Computed values

| compound | symmetry | method | result |
|---|---|---|---|
| 2H-NbSe2 | - | r2SCAN+rVV10 | niobium 4d occupation number per atom 4.0; selenium 4p occupation number per atom 4.3; band center ε_4p − EF of occupied Se states -2.98 eV |
| Ge3Pt2Y | C2/m, no. 12 | r2SCAN meta-GGA | yttrium 4d occupation number per atom 2.1; band center ε_4d − EF of occupied Y states -3.22 eV; platinum 5d occupation number per atom 8.9; band center ε_5d − EF of occupied Pt states -4.00 eV; germanium 4s occupation number per atom 1.5; band center ε_4s − EF of occupied Ge states -8.78 eV |
| YbMn2Si2 | I4/mmm | r2SCAN meta-GGA | silicon 3p occupation number per atom 3.2; band center ε_3p − EF of occupied Si states -3.35 eV |
| Mo2RhTi2 | I4/mmm, no. 139 | r2SCAN meta-GGA | titanium 3d occupation number per atom 2.8; band center ε_3d − EF of occupied Ti states -2.27 eV; molybdenum 4d occupation number per atom 5.3; band center ε_4d − EF of occupied Mo states -2.47 eV; rhodium 4d occupation number per atom 8.3; band center ε_4d − EF of occupied Rh states -3.46 eV |
| SrZn2Ga2 | I4/mmm | r2SCAN meta-GGA | zinc 3d occupation number per atom 10; band center ε_3d − EF of occupied Zn states -7.46 eV; gallium 4s occupation number per atom 1.4; band center ε_4s − EF of occupied Ga states -5.99 eV; gallium 4p occupation number per atom 2.8; band center ε_4p − EF of occupied Ga states -2.76 eV |
| InMgY3 | Cmcm, no. 63 | r2SCAN meta-GGA | yttrium 4d occupation number per atom 2.2; band center ε_4d − EF of occupied Y states -1.30 eV; indium 5s occupation number per atom 1.2; band center ε_5s − EF of occupied In states -5.76 eV; indium 5p occupation number per atom 2.8; band center ε_5p − EF of occupied In states -1.85 eV |
| ScHf2As3 | C2/m | r2SCAN meta-GGA | scandium 3d occupation number per atom 1.8; band center ε_3d − EF of occupied Sc states -2.84 eV; hafnium 5d occupation number per atom 3.0; arsenic 4s occupation number per atom 1.5; band center ε_4s − EF of occupied As states -11.62 eV; arsenic 4p occupation number per atom 3.9 |
| Sb2ScY3 | Ibam, no. 72 | r2SCAN+rVV10 | yttrium 4d occupation number per atom 2.2; band center ε_4d − EF of occupied Y states -1.84 eV; scandium 3d occupation number per atom 1.9; band center ε_3d − EF of occupied Sc states -1.24 eV; antimony 5s occupation number per atom 1.5; band center ε_5s − EF of occupied Sb states -9.93 eV |
| PdS2V | R3m, no. 160 | r2SCAN meta-GGA | palladium 4d occupation number per atom 9.1; band center ε_4d − EF of occupied Pd states -2.77 eV; vanadium 3d occupation number per atom 3.9; band center ε_3d − EF of occupied V states -2.59 eV; sulfur 3p occupation number per atom 4.4; band center ε_3p − EF of occupied S states -4.85 eV |
| As6Ca3Hf2Ti | C2/m, no. 12 | r2SCAN meta-GGA | hafnium 5d occupation number per atom 2.8; titanium 3d occupation number per atom 2.6; band center ε_3d − EF of occupied Ti states -2.45 eV; arsenic 4s occupation number per atom 1.7; band center ε_4s − EF of occupied As states -10.67 eV; arsenic 4p occupation number per atom 4.3 |
| Ba7O21Ta4Ti2 | R-3m, no. 166 | r2SCAN meta-GGA | barium 5p occupation number per atom 5.9; barycentre of the filled part of the Ba 5p band referenced to the valence band edge Ev -10.20 eV; titanium 3d occupation number per atom 2.0; barycentre of the filled part of the Ti 3d band referenced to the valence band edge Ev -2.85 eV; tantalum 5d occupation number per atom 2.5; barycentre of the filled part of the Ta 5d band referenced to the valence band edge Ev -3.20 eV |
| IrMg3Pd2Y3 | P-62m, no. 189 | r2SCAN meta-GGA | yttrium 4d occupation number per atom 2.1; band center ε_4d − EF of occupied Y states -2.23 eV; iridium 5d occupation number per atom 8.5; band center ε_5d − EF of occupied Ir states -2.47 eV; palladium 4d occupation number per atom 9.4; band center ε_4d − EF of occupied Pd states -3.49 eV |